{"compound": "V4BaO6", "space_group": "P4/mmm, no. 123", "method": "r²SCAN", "enthalpy of formation [eV per atom]": -2.61}
{"compound": "(100) aeschynite-type WCrDyO6 surface", "method": "r2SCAN+U", "surface energy σ [J/m2]": 1.38}
{"compound": "LiMgGaAlPbBi", "space_group": "Pm", "method": "r²SCAN", "enthalpy of formation [eV per atom]": -0.16}
{"compound": "CrLiO3", "space_group": "R3c, no. 161", "method": "r²SCAN", "total magnetic moment per atom [μB per atom]": 0.20}
{"compound": "RhFeSc2", "space_group": "Fm-3m, no. 225", "method": "r²SCAN", "V/N [Å3/atom]": 16.7}
{"compound": "(001) CuK2CsGe4 surface", "space_group": "Pnma, no. 62", "method": "r²SCAN", "ionization potential [eV]": 1.53}
{"compound": "TeF4", "space_group": "P212121, no. 19", "method": "r2SCAN+rVV10", "theoretical band gap [eV]": 4.96}
{"compound": "Pd5CoNb2", "space_group": "P-4m2, no. 115", "method": "r²SCAN", "enthalpy of formation [eV per atom]": -0.33}
{"compound": "CuSi3", "space_group": "R-3m, no. 166", "method": "r²SCAN", "calculated density [g/cm^3]": 3.48, "energy relative to competing phases [meV atom⁻¹]": 78, "crystal binding energy relative to isolated atoms [eV per atom]": 4.42, "density of states at the Fermi energy [per eV per atom]": 0.08}
{"compound": "Hg2Te", "space_group": "P3m1, no. 156", "method": "r2SCAN+rVV10", "enthalpy of formation [eV per atom]": -0.10}
{"compound": "Sr2RhGa", "space_group": "R3m", "method": "r2SCAN+rVV10", "bulk modulus B0 [GPa]": 30}
{"compound": "Mg3Ga2O4", "space_group": "R-3m", "system": "no spin", "method": "r²SCAN", "V/N [Å3/atom]": 11.3}